* ZrAgAl (P$\bar{6}$m2, No. 187), (11$\bar{2}$0)-oriented surface, 4.5 Å thick: hybrid DFT (HSE06) density of states N(E) averaged over approximately E$_{F}$ ± 0.2 eV 0.874 states/eV per atom
* YNbN$_{2}$ (P6$_{3}$/mmc, No. 194), (11$\bar{2}$0)-oriented surface, 4.7 Å thick: DFT (r2SCAN) density of states N(E) averaged over approximately E$_{F}$ ± 0.2 eV 0.427 states/eV per atom
* Hf$_{3}$Zr$_{2}$N$_{4}$ (C2/m, No. 12), (110)-oriented surface, 12.1 Å thick: DFT (r2SCAN) density of states N(E) averaged over approximately E$_{F}$ ± 0.2 eV 0.471 states/eV per atom
* Zr$_{2}$CrZn (P4/mmm, No. 123), (110)-oriented surface, 6.9 Å thick: DFT (PBEsol) density of states N(E) averaged over approximately E$_{F}$ ± 0.2 eV 1.075 states/eV per atom, spin polarization around the Fermi energy -16.98 %, maximum local spin moment 1.732 μ_B
* RhPt$_{2}$Al$_{3}$, (110) film, thickness ≈ 8 Å, Cu substituted for the outermost Al: DFT (PBEsol) density of states N(E) averaged over approximately E$_{F}$ ± 0.2 eV 0.463 states/eV per atom
* Ti$_{4}$MoCo$_{3}$ (P4/mmm, No. 123): hybrid DFT (HSE06) density of states N(E) averaged over approximately E$_{F}$ ± 0.2 eV 0.662 states/eV per atom
* V$_{2}$WSi$_{2}$ (P4/mbm, No. 127), (100)-oriented surface, 19.3 Å thick: DFT-LDA density of states N(E) averaged over approximately E$_{F}$ ± 0.2 eV 0.804 states/eV per atom
* K$_{2}$VBr$_{6}$ (Fm$\bar{3}$m, No. 225), (111)-oriented surface, 17.6 Å thick: DFT (r2SCAN) (remark: doubtful: the run may have ended in a false, metastable or unconverged electronic or spin state) density of states N(E) averaged over approximately E$_{F}$ ± 0.2 eV 0.535 states/eV per atom, spin polarization around the Fermi energy 99.76 %
* V3Al (Fm-3m), (110) surface, 8.5 Å film: DFT (PBEsol) density of states N(E) averaged over approximately E$_{F}$ ± 0.2 eV 1.060 states/eV per atom
* Ti2MoMn3 (P4/mmm): HISS density of states N(E) averaged over approximately E$_{F}$ ± 0.2 eV 0.265 states/eV per atom, spin polarization around the Fermi energy -27.91 %, maximum local spin moment 1.296 μ_B
* Ag$_{2}$Al (P4/nmm, No. 129), (101)-oriented surface, 11.1 Å thick: hybrid DFT (HSE06) density of states N(E) averaged over approximately E$_{F}$ ± 0.2 eV 0.270 states/eV per atom
* RuIr$_{3}$ (P4/mmm, No. 123), (110)-oriented surface, 5.7 Å thick: mBEEF (remark: doubtful) density of states N(E) averaged over approximately E$_{F}$ ± 0.2 eV 1.208 states/eV per atom